First-principles data

1. Ti3Ir2Zn2 in Cmmm: DFT (r2SCAN) (remark: metallic, and in good metals electrons carry most of the heat) bulk over shear modulus 3.38, longitudinal sound speed 4.75 km/s, transverse sound speed 2.19 km/s, mean sound speed 2.46 km/s, Debye temperature 298 K, minimum lattice thermal conductivity 0.84 W/(m K)
2. TlMn3(CO3)4 in R32: r2SCAN+U states at the Fermi level 0.048 per eV per atom
3. EuAuIn2 in Cmcm: r2SCAN+U mean spins with what they induce (Eu) 7.18 μB
4. Ti3MoIr2 in Cmmm: DFT (r2SCAN) mean Bader charge (Ti) 1.42 e, mean Bader charge (Mo) -0.72 e, mean Bader charge (Ir) -1.77 e
5. FrSr2AtO6 in R3: hybrid DFT (HSE06) calculated band gap 2.82 eV
6. C8H7I2NS2 in Pna21: r2SCAN+rVV10 field gradient Vzz (N) -6.15 ×10²¹ V/m², field gradient's asymmetry (N) 0.12, quadrupole coupling size (N) 3.04 MHz, highest NQR line (N) 2.37 MHz
7. DyCu4Ag in F-43m: DFT (r2SCAN) interband ε2 (3 eV) 9.3, interband ε2 (5 eV) 5.8
8. Ag7SeF5 in Cmcm: DFT (r2SCAN) states at the Fermi level per eV per atom of its element (Ag 4d) 0.008, states at the Fermi level per eV per atom of its element (Se 4p) 0.11, states at the Fermi level per eV per atom of its element (F 2p) 0.001
9. Sr3GaSb3 in P21/c: r2SCAN+rVV10 elastic constant (C46) 3.2 GPa
10. Zr4InAsN2 in P-6m2: DFT (r2SCAN) electrons per atom (filled shells, As 4s) 1.5, band centre from the Fermi level (filled shells, As 4s) -11.56 eV, electrons per atom (filled shells, As 4p) 3.7, band centre from the Fermi level (filled shells, As 4p) -3.47 eV, electrons per atom (filled shells, N 2p) 4.0, band centre from the Fermi level (filled shells, N 2p) -5.38 eV
11. BaIr2Sn2 in I4/mmm: DFT (r2SCAN) colour CIELAB (L*) 73, colour CIELAB (a*) -2, colour CIELAB (b*) -1, colour CIELAB (C*) 2
12. Na3Cr2USe6 in C2/m: DFT (r2SCAN) magnetisation 0.38 T, spin polarisation at Fermi level 100 %